formula & symmetry & case & theory & result \\
\hline
MgLiCuGeSTe$_{3}$ & P1 & - & r2SCAN & median ħω of optical transitions 4.157 eV \\
La2SeH4 & R-3m & - & PBEsol & atomic volume 14.7 Å³ per atom \\
intermetallic BaNi$_{2}$Ga$_{5}$ & Immm & - & SevenNet-l3i5 (machine-learned potential) & formation enthalpy -0.44 eV atom⁻¹ \\
intermetallic CoRhAg$_{14}$ & Cmmm & - & HSE12s & calculated band-gap energy 0.00 eV \\
intermetallic Co$_{2}$CuAl$_{3}$ & P4/mmm & -0.75% (100) biaxial strain & r2SCAN & atomic volume 11.7 Å³ per atom \\
Zn$_{2}$AlNS$_{2}$ & Cmc2$_{1}$ & - & HSE06 & atomic volume 16.3 Å³ per atom \\
copper indium aluminum telluride CuIn$_{4}$AlTe$_{8}$ & P-42m & - & PET-OMat-S (machine-learned potential) & minimum optical phonon frequency ω$_{min}$ at the Γ point (imaginary modes negative) 35.23 cm-1 \\
VZrCN & P4mm & - & OFR2 & atomic volume 10.8 Å³ per atom \\